Calculated properties

DFT (LDA) run on wurtzite AlN with Ca on 8.33% of the cation sites and Ti on 8.33% of the cation sites, (0001) film at -1% biaxial strain, one quasi-random Al40Ca4Ti4N48 cell (remark: the same calculation in r2SCAN+rVV10 missed its lab check) finished: thickness-extensional coupling factor squared, k_t² = 7.6 %
DFT (r2SCAN) run on wurtzite-structure GaN with 25% of its cation sites occupied by Sc, (0001) film at -1% biaxial strain, one quasi-random Ga36Sc12N48 cell (remark: not checked against measurements) finished: thickness-extensional coupling factor squared, k_t² = 4.1 %
DFT (LDA) run on wurtzite Al0.75Sc0.25N alloyed with Mg and Hf at 8.33% and 8.33% of the cation sites, respectively, stress-free, one quasi-random Al28Sc12Hf4Mg4N48 cell (remark: the same calculation in r2SCAN+rVV10 missed its lab check) finished: thickness-extensional coupling factor squared, k_t² = 31.9 %
r2SCAN+rVV10 run on wurtzite-structure GaN with 16.7% of its cation sites occupied by Sc, (0001) film at +1% biaxial strain, one quasi-random Ga40Sc8N48 cell (remark: not checked against measurements) finished: thickness-extensional coupling factor squared, k_t² = 6.3 %
DFT (LDA) run on wurtzite-structure ZnO with 41.7% of its cation sites occupied by Be, stress-free, one quasi-random Zn28Be20O48 cell (remark: not checked against measurements) finished: thickness-extensional coupling factor squared, k_t² = 3.4 %
DFT (r2SCAN) run on wurtzite AlN alloyed with Ca and Sn at 16.7% and 16.7% of the cation sites, respectively, stress-free, one quasi-random Al32Ca8Sn8N48 cell (remark: the same calculation in r2SCAN+rVV10 missed its lab check) finished: thickness-extensional coupling factor squared, k_t² = 6.3 %
DFT (r2SCAN) run on wurtzite AlN alloyed with Sr and Hf at 25% and 25% of the cation sites, respectively, stress-free, one quasi-random Al24Sr12Hf12N48 cell (remark: the same calculation in r2SCAN+rVV10 missed its lab check) finished: thickness-extensional coupling factor squared, k_t² = 11.3 %
DFT (PBEsol) run on wurtzite AlN with Ca on 8.33% of the cation sites and Hf on 8.33% of the cation sites, (0001) film at -2% biaxial strain, one quasi-random Al40Ca4Hf4N48 cell (remark: the same calculation in r2SCAN+rVV10 missed its lab check) finished: thickness-extensional coupling factor squared, k_t² = 5.4 %
r2SCAN+rVV10 run on wurtzite AlN alloyed with Zn and Si at 16.7% and 16.7% of the cation sites, respectively, (0001) film at -1% biaxial strain, one quasi-random Al32Zn8Si8N48 cell (remark: this method missed its lab check) finished: thickness-extensional coupling factor squared, k_t² = 3.0 %
DFT (r2SCAN) run on w-Zn0.67Mg0.33O with 2.08% Se on the anion sublattice, stress-free, one quasi-random Zn32Mg16O47Se cell (remark: not checked against measurements) finished: thickness-extensional coupling factor squared, k_t² = 12.1 %
r2SCAN+rVV10 run on wurtzite GaN with B on 16.7% of the cation sites, stress-free, one quasi-random Ga40B8N48 cell (remark: not checked against measurements; functionals disagree widely) finished: thickness-extensional coupling factor squared, k_t² = 0.0 %
DFT (r2SCAN) run on wurtzite-structure Al0.83Sc0.17N with 8.33% of its cation sites occupied by Gd, stress-free, one quasi-random Al36Sc8Gd4N48 cell (remark: the same calculation in r2SCAN+rVV10 missed its lab check) finished: thickness-extensional coupling factor squared, k_t² = 12.8 %